DFT results

zinc blende cadmium monosulfide, +3% [110]/[001] shear strain
functional: HSE06 hybrid DFT
calculated E_gap: 2.06 eV
measured: unstrained CdS (sphalerite, F-43m): band gap = 2.4 eV